(112)-oriented Pt3Sn surface (I4/mmm) / r2SCAN meta-GGA / surface energy σ 1.20 J/m²
TiWCo6 (Fm-3m) / r2SCAN meta-GGA / K0 253 GPa
(10-11)-oriented Al3Si2C2N3 surface (R3m) / r2SCAN meta-GGA (remark: may be polar) / surface energy σ 2.88 J/m²
MgInAlTe4 (I-4) / r2SCAN+rVV10 / calculated band-gap energy 1.75 eV
CdZnSn2O6 (Pmc21) / r2SCAN meta-GGA / formation energy per atom -1.66 eV per atom
Sc2CS (P63/mmc) / r2SCAN meta-GGA / K0 134 GPa
Ca2Ag4Sn3GeCl16 (P1) / r2SCAN+rVV10 / net magnetic moment μ 0.00 μB per atom
NiZr2Te4 (P-3m1), no spin / r2SCAN meta-GGA / formation energy per atom -0.89 eV per atom
Zn4Be6Ge3Si7N20 (Pm) / HSE06 hybrid DFT / mean atomic volume 9.3 Å3/atom
K2PdS (P63/mmc) / r2SCAN meta-GGA / net magnetic moment μ 0.00 μB per atom
La2ON (I41/amd) / r2SCAN+rVV10 / shear elastic modulus 71 GPa / E 182 GPa
FeWO4 (P-1) / r2SCAN+U / crystallographic density Dx 7.45 g/cm3 / E_compound − E_competing phases -79 meV atom⁻¹; vs measured: FeWO4 (P2/c): density = 7.5 g/cm³